Calculated properties

Ga3ZnCo4 (space group P4/mmm) by PET-OMat-S (machine-learned potential) => volume 12 Å³ per atom
wurtzite gallium(III) nitride (space group P6_3mc), substitutional Mo on the Ga site, substitution level 1/18 by PBEsol+SOC (remark: doubtful: the moment doesn't fit the electron count, so bands are partly filled on this k-mesh) => net spin moment of the cell 1.514 μB, largest spin moment on one atom 1.138 μB, largest orbital moment on one atom, in size 0.032 μB
1T-titanium(IV) sulfide, substitutional Lu on the Ti site, substitution level 1/9 by r2SCAN+D3(BJ) => lattice constant a 3.454 Å, lattice constant c 5.640 Å, mean distance from the doped site to its 6 nearest neighbours 2.582 Å, change in volume per atom 1.948 %
CoW2(1 0 1) surface (space group I4/mcm), 3.7 Å thick film by PBEsol => density of states within about 0.2 eV of the Fermi level 1.296 states/eV per atom